Simulation summary

Calculations on the reaction Ge-O-H* + TiCl4 → Ge-O-TiCl3* + HCl (next cycle's ligand exchange; following O-H* + GeCl4 → O-GeCl3* + HCl and then O-GeCl3* + H2O → O-GeCl2(OH)* + HCl and then O-GeCl2(OH)* + H2O → O-GeCl(OH)2* + HCl and then O-GeCl(OH)2* + H2O → O-Ge(OH)3* + HCl; the grafted Ge is bonded to one O of the surface) on α-cristobalite SiO2(101) with 4.9 single silanols per nm² (1.63 nm² cell) with r²SCAN+rVV10 yield a highest occupied level of the slab (after the step, with any gaseous product gone, relative to vacuum) of -8.24 eV, a lowest unoccupied level of the slab (after the step, with any gaseous product gone, relative to vacuum) of -4.39 eV and a change in the cell's outward dipole (after the step, with any gaseous product gone, from the surface before the step) of -0.20 e Å.